Calculated properties

Calculations on the reaction Ru(C2H5)Cp(CO)2* → Ru(C2H5)(CO)2* + (Cp)* on Ru(0001) precovered with 7.5 CO per nm² (surface cell area 1.59 nm²) with r2SCAN+rVV10//rev-vdW-DF2 (remark: the same calculation in rev-vdW-DF2 missed its lab check on clean surfaces' barriers; DFT didn't follow the whole path) yield an activation barrier from the adsorbed reactant of 1.50 eV and an energy of the transition state relative to the gas-phase reactant of -1.42 eV.
With rev-vdW-DF2, we obtain for the decomposition step of surface-bound cyclic C(CH3)CH2CH2CH2CH2 to cyclic C(CH3)CH2CH2CH2CH plus adsorbed H on Rh(100) (remark: this method missed its lab check) an activation barrier from the adsorbed reactant of 0.11 eV.
Calculations on the reaction Hf(N(CH3)2)3* → Hf(N(CH3)2)2* + N(CH3)2* on Hf/N-terminated HfN(100) with optB88-vdW//rev-vdW-DF2 (remark: the same calculation in rev-vdW-DF2 missed its lab check) yield an activation barrier from the adsorbed reactant of 1.04 eV.
With RPBE//rev-vdW-DF2, we obtain for the reaction Ir(EtCp)(chd)* → Ir(cyclo[CH2CHCHCHCHCH])(EtCp)* + H* on Ir(111) precovered with 5.0 O per nm² (1.61 nm² cell, chd: 1,3-cyclohexadiene) (remark: an adsorbed state may be short-lived; the reactant is unbound in this method, so this means little) an activation barrier from the adsorbed reactant of 0.43 eV.
Calculations on CH2CN(ads) → CHCN(ads) + H(ads) on Al/Cu-terminated η2-CuAl(001) in the b < c < a axis setting with rev-vdW-DF2 (remark: this method missed its lab check) yield an activation barrier from the adsorbed reactant of 1.20 eV.
Calculations on the reaction Hf(CH3O)(MeCp)2* → Hf(MeCp)2* + CH3O* on Si-terminated HfSi(210) (axes b < c < a) with rev-vdW-DF2 (remark: this method missed its lab check) yield an activation barrier from the adsorbed reactant of 1.27 eV.
With RPBE//rev-vdW-DF2, we obtain for the reaction Me-amd* → CH3NC(CH3)NCH2* + H* on Ni/Si-terminated NiSi(010) (axes b < a < c) (Me-amd: N,N'-dimethylacetamidinate) (remark: the barrier may be too low, as DFT didn't follow the whole path) an activation barrier from the adsorbed reactant of 1.48 eV.
Calculations on SiH3N(CH3)2* ⟶ SiH2N(CH3)2* + H* on a 19.1 nm⁻² Ir-precovered, Si-terminated IrSi(011) surface (b < a < c) (surface cell area 1.57 nm²) with rev-vdW-DF2 (remark: this method missed its lab check on clean surfaces' barriers; it may split as it lands; the saddle is mainly another motion than the bond's breaking) yield an activation barrier from the adsorbed reactant of 0.08 eV.
Calculations on the reaction Ti(N(CH3)2)2Cl2* → Ti(N(CH3)2)2Cl* + Cl* on Si-terminated C54-TiSi2(111) precovered with 8.8 Si per nm² (1.36 nm² cell) with optB88-vdW//rev-vdW-DF2 (remark: the same calculation in rev-vdW-DF2 missed its lab check on clean surfaces' barriers; DFT didn't follow the whole path) yield an activation barrier from the adsorbed reactant of 0.50 eV and an energy of the transition state relative to the gas-phase reactant of -0.46 eV.
Calculations on the reaction Al(CH3)ClI* → Al(CH3)I* + Cl* on Al-terminated D023-ZrAl3(110) with RPBE//rev-vdW-DF2 yield an activation barrier from the adsorbed reactant of 0.09 eV and an energy of the transition state relative to the gas-phase reactant of -1.03 eV.
With optB88-vdW//rev-vdW-DF2, we obtain for the reaction Al(CH3)2Cl* → Al(CH3)2* + Cl* on Al/Cu-terminated θ-CuAl2(101) (remark: the same calculation in rev-vdW-DF2 missed its lab check; the top lies below the separated reactants or products) an activation barrier from the adsorbed reactant of 0.06 eV and an energy of the transition state relative to the gas-phase reactant of -1.24 eV.
Calculations on Al(N(CH3)2)2Cl → Al(N(CH3)2)Cl + N(CH3)2 (all species adsorbed, NiAl(100), Al termination) with optB88-vdW//rev-vdW-DF2 (remark: the same calculation in rev-vdW-DF2 missed its lab check) yield an activation barrier from the adsorbed reactant of 0.84 eV and an energy of the transition state relative to the gas-phase reactant of -2.84 eV.
Calculations on the reaction Ru(acac)3* → Ru(acac)2* + acac* on Al-terminated RuAl(100) precovered with 2.5 CH3 per nm² (1.61 nm² cell, acac: acetylacetonate) with rev-vdW-DF2 (remark: this method missed its lab check on clean surfaces' barriers; DFT didn't follow the whole path) yield an activation barrier from the adsorbed reactant of 0.17 eV.
Calculations on the reaction CH3CH2I* → C2H5* + I* on Mo(110) precovered with 2.9 (CH3)3CN per nm² (1.75 nm² cell) with RPBE//rev-vdW-DF2 (remark: the reactant is unbound in this method, so this means little) yield an activation barrier from the adsorbed reactant of 0.64 eV.
Calculations on the carbon-depositing step CCHCHC* → CHCHC* + C* on the (111) face of platinum with optB88-vdW//rev-vdW-DF2 (remark: the same calculation in rev-vdW-DF2 missed its lab check) yield an activation barrier from the adsorbed reactant of 1.83 eV.
Calculations on the reaction Si2H6* → SiH3SiH2* + H* on Si-terminated CoSi2(111) precovered with 1.3 iPr-amd per nm² (1.49 nm² cell, iPr-amd: N,N'-diisopropylacetamidinate) with optB88-vdW//rev-vdW-DF2 (remark: the same calculation in rev-vdW-DF2 missed its lab check on clean surfaces' barriers) yield an activation barrier from the adsorbed reactant of 0.72 eV, a reverse activation barrier from the separately adsorbed products of 1.42 eV and an energy of the transition state relative to the gas-phase reactant of 0.27 eV.